Simulation summary

1. orthorhombic HfNaCsS3 in Cmcm: r2SCAN+rVV10 electron effective mass along c 0.30 mₑ, effective electron mass in the a direction 0.64 mₑ, electron effective mass along [010] 16 mₑ
2. C12H15N3S in P-1: r2SCAN+rVV10 effective electron mass at 19° to the [110] direction 0.70 mₑ, effective mass mn* for electrons 22° away from the a axis 2.7 mₑ, electron effective mass in a direction tilted 12 degrees from the perpendicular to the ab plane 7.4 mₑ
3. CsSr2NpO5 in Immm: r2SCAN electron effective mass along c 17 mₑ, electron effective mass along [010] 44 mₑ
4. CaFe2Cl8 in C2/c: r2SCAN+U+rVV10 electron effective mass at 2° from the c axis 27 mₑ
5. tetragonal YbCaK2P2 in P-4m2: r2SCAN+rVV10 electron effective mass in the ab plane 0.68 mₑ, electron effective mass along c 0.58 mₑ
6. tetragonal PbCd2SiAs4 in I-4: r2SCAN+rVV10 electron effective mass in the ab plane 0.020 mₑ, electron effective mass along c 0.027 mₑ
7. rhombohedral InAg2CsCl6 in R3: r2SCAN+rVV10 electron effective mass in the ab plane 0.40 mₑ, electron effective mass along c 0.52 mₑ
8. rhombohedral SnInCl3 in R3c: r2SCAN+rVV10 electron effective mass in the ab plane 0.89 mₑ, electron effective mass along c 0.97 mₑ